Simulation summary

With r²SCAN+rVV10, we obtain for K2TeS3 (Pnma) a bulk modulus of 20 GPa.
With r2SCAN, we obtain for F48 Pr1 Ti7 Zn8 (R3̄) a bulk modulus of 20 GPa.
With r2SCAN, we obtain for Cu9 Sn4 Sr1 (I4/mcm) a bulk modulus of 103 GPa.
With r2SCAN, we obtain for ZnGaPS (R3m) a bulk modulus of 82 GPa.
Calculations on Ag3 Sr2 (Cmcm) with r2SCAN yield a bulk modulus of 35 GPa.
Calculations on Co3 Si5 Tm2 (C2/c) with r2SCAN yield a bulk modulus of 155 GPa.
Calculations on Rb3Ta(O2)4 (I-42m) with r²SCAN+rVV10 yield a bulk modulus of 39 GPa.
With r2SCAN, we obtain for Ca2InPN4 (I-4) a bulk modulus of 111 GPa.